- BiCu₆O₈ [Fm-3m, cubic]: hybrid DFT (HSE06) DOS within ~0.4 eV of E_F 0.423 states/eV per atom
- Cr₄ZrHf [F-43m, cubic], neutral Zr antisite on the Hf site, 24-atom cell: r2SCAN-L DOS within ~0.4 eV of E_F 0.816 states/eV per atom
- Ag₂PdPt₅ [C2/m, monoclinic], neutral Pt vacancy (next to 4 Pd and 8 Pt), 32-atom cell: MS-PBEl DOS within ~0.4 eV of E_F 1.137 states/eV per atom
- CuAgLa₂ [Pmn2₁, orthorhombic], substitutional Au impurity at the Ag site, 1 in 8: DFT (PBEsol) DOS within ~0.4 eV of E_F 0.964 states/eV per atom
- Al₇AgLa₂ [P-4m2, tetragonal]: DFT (r2SCAN) DOS within ~0.4 eV of E_F 0.341 states/eV per atom
- 2H-NbSe₂, substitutional Ca impurity at the Nb site, 1 in 8: rVV10 (remark: doubtful: the cells may differ in a second way, such as a distortion that only some of them made, so their differences needn't come from the stated change) DOS within ~0.4 eV of E_F 0.682 states/eV per atom
- 1T-SiTe2 [P-3m1], As substituting for Te, 1 in 36: HSE06+D3(BJ) (remark: doubtful) DOS within ~0.4 eV of E_F 0.286 states/eV per atom
- Sn₃Cu₂Au [P-3m1, trigonal], neutral O interstitial defect, 36-atom cell: optB88-vdW DOS within ~0.4 eV of E_F 0.340 states/eV per atom
- V3Co [Pm-3n]: r2SCAN+rVV10+SOC DOS within ~0.4 eV of E_F 0.933 states/eV per atom
- Al₄Ag₃ [R3, rhombohedral]: DFT (PBEsol) DOS within ~0.4 eV of E_F 0.330 states/eV per atom
- Li2AuSn2 [Fddd], Ag substituting for Au, 1 in 6: DFT (r2SCAN) DOS within ~0.4 eV of E_F 0.238 states/eV per atom
- β-SnLi, neutral Sn vacancy (site 2 of 2), 24-atom cell: DFT-LDA DOS within ~0.4 eV of E_F 0.281 states/eV per atom